Pt2GeSi in Pmc21, +1.5% shear strain between [100] and [001]; PBE; ⟨d_NN⟩: 2.448 Å; shortest Si–X distance (X in the first shell): 2.406 Å; longest Si–X distance (X = first-shell neighbor): 3.006 Å